According to r2SCAN, Na₂YScSe₄ (R3̄m, rhombohedral) has a net magnetic moment μ of 0.0 μ_B/atom.
According to r2SCAN, ZrAuTl (F-43m) has a net magnetic moment μ of 0.0 μ_B/atom.
According to r2SCAN+U, Mg₆VO₇ (R3̄, rhombohedral) has a net magnetic moment μ of 0.0 μ_B/atom.
According to r2SCAN+rVV10, PbYBiZrO₆ (Pc, monoclinic) has a net magnetic moment μ of 0.0 μ_B/atom.
According to r2SCAN, AgCu₈Be₄AuSi₄B₂S₂₀ (I4̄, tetragonal) has a net magnetic moment μ of 0.0 μ_B/atom.
At the r2SCAN level, Ba₃Tb₄O₉ (R32, rhombohedral) (remark: 4f moments left out) shows a net magnetic moment μ of 0.0 μ_B/atom.
At the PBEsol level, hexagonal TaB₂ shows a net magnetic moment μ of 0.0 μ_B/atom.
According to HSE06, galenobismutite (PbBi₂S₄) has a net magnetic moment μ of 0.0 μ_B/atom.
At the r2SCANh level, BaTaO₂N (Pmc2₁, orthorhombic) shows a net magnetic moment μ of 0.0 μ_B/atom.
According to r2SCAN+rVV10, Cd₄As₂Br₃ (Pa3̄, cubic) has a net magnetic moment μ of 0.0 μ_B/atom.
At the r2SCAN level, ScHf₇B₈C₄ (R3m, rhombohedral) shows a net magnetic moment μ of 0.0 μ_B/atom.
At the r2SCAN+U level, Zn₃NiO₄ (Cm, monoclinic) (remark: the magnetic order is undecided) shows a net magnetic moment μ of 0.0 μ_B/atom.
According to r2SCAN+rVV10, BiSb₃Te₆ (C2/m, monoclinic) has a net magnetic moment μ of 0.0 μ_B/atom.
At the r2SCAN level, Ca₂GeSi (Amm2, orthorhombic) shows a net magnetic moment μ of 0.0 μ_B/atom.
At the r2SCAN+rVV10 level, Sn₃SbAs₂ (I4/mmm, tetragonal) shows a net magnetic moment μ of 0.0 μ_B/atom.
At the r2SCAN+rVV10 level, Ba3Bi4 (Fdd2) shows a net magnetic moment μ of 0.0 μ_B/atom.
According to r2SCAN, Pd₂Ga₃Ge (P4̄m2, tetragonal) has a net magnetic moment μ of 0.0 μ_B/atom.
At the r2SCAN level, MnRuSn (P2₁/m, monoclinic) shows a net magnetic moment μ of 0.0 μ_B/atom.
At the HSE06 level, ZnAl₂GeN₄ (I4̄, tetragonal) shows a net magnetic moment μ of 0.0 μ_B/atom.
At the r2SCAN level, Ti2Ta2O9 (Cmcm) shows a net magnetic moment μ of 0.0 μ_B/atom.
According to r2SCAN, HfAsTe (Immm, orthorhombic) has a net magnetic moment μ of 0.0 μ_B/atom.
According to r2SCAN, PdPtBe2 (Fm-3m) has a net magnetic moment μ of 0.0 μ_B/atom.
According to r2SCAN, LiPt₂Ga₄ (R3̄m, rhombohedral) has a net magnetic moment μ of 0.0 μ_B/atom.
According to r2SCAN+rVV10, Li4In7AlGe4Sb4 (P2) has a net magnetic moment μ of 0.0 μ_B/atom.
According to r2SCAN, Ni₂IrSn₄ (R3̄m, rhombohedral) has a net magnetic moment μ of 0.0 μ_B/atom.
According to r2SCAN+rVV10, Si2SbAs3 (Pbam) has a net magnetic moment μ of 0.0 μ_B/atom.
At the r2SCAN+rVV10 level, GaAl₃As₄ (P6₃mc, hexagonal) shows a net magnetic moment μ of 0.0 μ_B/atom.
At the r2SCAN+U level, MnTaNbO6 (P21212) shows a net magnetic moment μ of 0.0 μ_B/atom.
According to r2SCAN+rVV10, KSr₃Cd₂Ga₃Ge₁₈ (R3, rhombohedral) has a net magnetic moment μ of 0.0 μ_B/atom.
According to r2SCAN, CsVO₃ (Pbcm, orthorhombic) has a net magnetic moment μ of 0.0 μ_B/atom.
According to r2SCAN+rVV10, chalcopyrite-type NaPN₂ has a net magnetic moment μ of 0.0 μ_B/atom.
According to r2SCAN+rVV10, Rb12Th6P2Se17 (P1) has a net magnetic moment μ of 0.0 μ_B/atom.